Task: estimate the HSE06 result for tetragonal Ta4W5(101) in I4/mmm, #139 (9.1 Å film).
Answer: calculated band gap 0.00 eV